Crystal & Symmetry & System & Functional & Remark & Result \\
\hline
Ba$_2$IrPtGa$_2$(10$\bar{1}$3) & P$\bar{6}$m2 & - & r2SCAN+rVV10 & - & surface energy 0.9 J/m² \\
Ti16N15 & P4/mmm & - & DFT-r2SCAN & - & density ρ 5.35 g/cm^3; decomposition energy ΔE$_d$ (compound minus competing phases) 6 meV/atom; E$_{coh}$ per atom 6.64 eV per atom; DOS at E$_F$ 0.43 per eV per atom \\
Dy$_5$Pd$_2$Cd & I4/mcm & H$_{i}$ defect & DFT-r2SCAN & 4f moments left out & binding energy (BE) of one additional H atom 1.22 eV; ΔV$_{rel}$(H_i) -0.2 Å3; change in the cell's net magnetic moment due to a single hydrogen interstitial -1 μB \\
GaSb, doped with 10^20.37 cm⁻³ Zn, grown at 700 °C with anion share 0.8 and 10^−1 bar of hydrogen, annealed at 400 °C & - & - & r2SCAN & - & log₁₀(p/cm⁻³) 20.37; acceptor depth 0.0106 eV; log₁₀ solid solubility (cm⁻³) 20.81; thermodynamic supersaturation -0.375 eV \\
zinc hexafluorostannate (ZnSnF$_6$) & Pn$\bar{3}$ & - & DFT-HSE06 & - & theoretical minimum direct band gap 6.29 eV; density ρ 4.13 g/cm^3 \\
AcRh$_2$Ge$_2$ & I4/mmm & - & DFT-r2SCAN & - & net magnetic moment μ 0.0 μB/atom \\
Cs$_2$HfS$_3$ & Cmcm & - & DFT-HSE06 & - & theoretical minimum direct band gap 3.00 eV; density ρ 4.40 g/cm^3; decomposition energy ΔE$_d$ (compound minus competing phases) -74 meV/atom \\
TiN: the TiN(001) surface with 1 O and 2 H added, and 1 Ti removed, structure 1d5160 & - & - & PBEsol & - & total energy change from the initial state -0.03 eV \\
IrB$_3$S$_3$ & Cmc2$_1$ & - & DFT-PBEsol & - & formation energy from the elements -0.3 eV per atom \\
Re$_3$Se$_4$Br & P2$_1$/c & - & DFT-HSE06 & - & theoretical minimum direct band gap 2.23 eV \\
GeO$_2$:Al (N_Al = 10^15.5 cm⁻³, T$_{growth}$ = 1000 °C, anion share = 1) & - & - & HSE (33% exact exchange) defect energies in mass-action equations & - & Fermi level position at 300 K 0.698 eV; log10 of the compensating charge density in e/cm³ 14.92 \\
CsLaBe4N4 & P4/mbm & (001) surface & r2SCAN+rVV10 & - & ionization potential 1.3 eV \\